At the GFN1-xTB (tight binding) level, a sheet of NbWS2Se2 (-0.5% uniaxial strain along a shortest lattice vector) shows a density of states within about 0.2 eV of the Fermi energy of 0.737 states/eV per atom, a strain energy per atom of 0.122 meV per atom and a 2D uniaxial stress σ (positive in tension) of -0.367 N/m.
At the r²SCAN level, Ba₃ZrTi₂Se₉ (space group P4mm, #99) shows a theoretical density of 5.347 g cm⁻³, a mean NN distance of 2.707 Å, a lattice parameter a of 5.118 Å, a length of lattice vector c of 15.53 Å and a mean first-shell distance at the Se site of 2.563 Å.
According to GGA-PBE, LaYSc₂O₆ (space group P3̄m1, #164) has a calculated direct band gap of 3.230 eV.
At the GFN1-xTB (tight binding) level, a nanosheet of gallium monophosphide (remark: without LO-TO splitting) shows a highest Γ-point phonon frequency of 385 cm-1.
According to rigid-ion Morse (force field), high-temperature clinoenstatite (MgSiO3) (space group C2/c) (-1% biaxial strain in the (010) plane) has a strain energy per atom of 1.550 meV per atom and an average in-plane stress (tensile positive) of -2.254 GPa.
According to PET-OMAD-S (machine-learned potential), Au₂In₃Ag (space group R3m, #160) has a Voigt–Reuss–Hill shear modulus of 8.13 GPa, a Young's modulus (Voigt–Reuss–Hill average) of 23.53 GPa, a stiffness matrix element C11 of 89.32 GPa, a stiffness matrix element C12 of 68.02 GPa, a stiffness matrix element C13 of 64.38 GPa and a stiffness matrix element C33 of 89.54 GPa.
According to PBE+D3(BJ), Pt₂SnTe₆ (space group P3̄m1, #164) (-3% [11̄00] uniaxial strain) has a density of states within about 0.2 eV of the Fermi energy of 0.460 states/eV per atom, a strain energy per atom of 5.377 meV per atom and a stress along the uniaxial loading direction (positive for tension) of -2.091 GPa.
At the GGA-PBEsol level, half-Heusler TiCoSb (space group F-43m) (at 6 GPa) shows a min. optical phonon freq. at Γ (imag. as negative) of 253.2 cm-1.